Computed values

MgV2O5 (Cmcm, No. 63), start: r²SCAN
functional: DFT (r²SCAN)
band gap of the r2SCAN run from which G0W0 starts: 1.69 eV

Bi2Au4O5 (Pnna)
functional: derived from DFT (r²SCAN)
band gap of the r2SCAN run from which G0W0 starts: 1.27 eV

BaSb2O6 (P-31m)
functional: derived from DFT (r²SCAN)
band gap of the r2SCAN run from which G0W0 starts: 3.79 eV

cobalt blue (CoAl2O4), start: r²SCAN
functional: DFT (r²SCAN)
band gap of the r2SCAN run from which G0W0 starts: 2.29 eV

Rb2Mo3O10 (C2/c, No. 15)
functional: derived from DFT (r²SCAN)
band gap of the r2SCAN run from which G0W0 starts: 3.80 eV

chalcopyrite LiInTe2 (I-42d)
functional: derived from DFT (r²SCAN)
band gap of the r2SCAN run from which G0W0 starts: 1.94 eV

Y2(SeO3)2(SeO4) (C2/c, No. 15)
functional: derived from DFT (r²SCAN)
band gap of the r2SCAN run from which G0W0 starts: 4.63 eV

ordered InAs0.5P0.5 (P-4m2, No. 115)
functional: derived from DFT (r²SCAN)
band gap of the r2SCAN run from which G0W0 starts: 0.53 eV